formula & space group & method & result \\
\hline
BN & F-43m & SCAN & median energy of the optical transitions 12.98 eV \\
Ag$_{3}$AsS$_{4}$ & Pmn2$_{1}$, orthorhombic & PBEsol & median energy of the optical transitions 3.553 eV \\
rock-salt CdS & Fm-3m & PBEsol & median energy of the optical transitions 4.379 eV \\
AgCu$_{2}$PS$_{4}$ & Pmn2$_{1}$, orthorhombic & r2SCAN & median energy of the optical transitions 5.004 eV \\
Ti$_{3}$Pd$_{3}$GeSi$_{2}$ & Imm2, orthorhombic & HSE06 & median energy of the optical transitions 3.049 eV \\
chalcopyrite CdGeAs$_{2}$ & - & TPSSh & median energy of the optical transitions 3.499 eV \\
RbTl$_{2}$TaSe$_{4}$ & I$\bar{4}$2m, tetragonal & PBEsol & median energy of the optical transitions 4.174 eV \\
ordered Sn$_{0.5}$Ge$_{0.5}$Se$_{0.125}$S$_{0.125}$Te$_{0.75}$ & Pm, monoclinic & PBEsol & median energy of the optical transitions 1.405 eV; energy of mixing from Sn2Ge2STe3 and Sn2Ge2SeTe3 in the R3m structure 0.738 meV/atom \\
SnGeSe2Te2 & P1 & evGW0@PBEsol & median energy of the optical transitions 4.035 eV \\
ordered MgAs$_{0.5}$Sb$_{1.5}$ & Cmc2$_{1}$, orthorhombic & TASK & median energy of the optical transitions 3.062 eV \\
Se$_{2}$Te & C2, monoclinic & EV93 & median energy of the optical transitions 1.877 eV \\
RuAl$_{3}$ & P4$_{2}$/mnm, tetragonal & HSE06 & median energy of the optical transitions 3.756 eV \\
ordered Sr$_{0.75}$Ca$_{0.25}$ZrO$_{3}$ & Pm, monoclinic & rSCAN & median energy of the optical transitions 8.859 eV \\
T-YNbO$_{4}$ & - & HLE16 & median energy of the optical transitions 7.719 eV \\
ordered K$_{0.25}$Na$_{0.75}$HS & P1, triclinic & TASK & median energy of the optical transitions 10.74 eV \\
ordered LiCu$_{3}$Zr$_{0.5}$Ti$_{0.5}$Te$_{4}$ & F$\bar{4}$3m, cubic & r2SCAN & median energy of the optical transitions 3.974 eV; energy of mixing from LiCu3TiTe4 and LiCu3ZrTe4 in the P-43m structure 1.084 meV/atom \\
Rb$_{10}$CuAuO$_{4}$Te$_{2}$ & I4/mmm, tetragonal & HSE06 & median energy of the optical transitions 7.254 eV \\
Sb2OS2 & Cmc21 & evGW0@PBEsol & median energy of the optical transitions 4.278 eV \\
MgGeP2 & Fdd2 & evGW@r2SCAN & median energy of the optical transitions 5.178 eV \\
MgTeO$_{4}$ & F$\bar{4}$3m, cubic & SCAN0 & median energy of the optical transitions 12.19 eV \\
Na$_{3}$PS$_{4}$ & Pmn2$_{1}$, orthorhombic & r2SCANh & median energy of the optical transitions 8.579 eV \\
BeGeP2 & Fdd2 & mBJ & median energy of the optical transitions 5.349 eV \\
Ag₂BeSiSe₄ & I4̄ & r2SCAN & median energy of the optical transitions 5.479 eV \\
Ca6SnSiNF & F-43m & HSEsol+SOC & median energy of the optical transitions 2.719 eV \\
SnSi3 & P1 & SCAN0 & median energy of the optical transitions 3.987 eV \\
SrYCuSTe$_{2}$ & Cmcm, orthorhombic & B3LYP & median energy of the optical transitions 5.762 eV \\
Ag$_{3}$TeS$_{3}$F & R3m, rhombohedral & M06-HF & median energy of the optical transitions 12.34 eV \\
Zn$_{2}$SnS$_{4}$ & P$\bar{4}$2m, tetragonal & HSEsol & median energy of the optical transitions 7.001 eV \\
BaGa$_{2}$B$_{2}$O$_{7}$ & R32, rhombohedral & mTASK & median energy of the optical transitions 14.72 eV \\
KAlS$_{2}$ & C2/c, monoclinic & MN12-SX & median energy of the optical transitions 7.721 eV \\
Na$_{4}$La$_{2}$TcReN$_{8}$ & C2, monoclinic & HSE06 & median energy of the optical transitions 5.716 eV \\
TlCuTiSe$_{3}$ & P2$_{1}$/m, monoclinic & HSE06 & median energy of the optical transitions 3.688 eV \\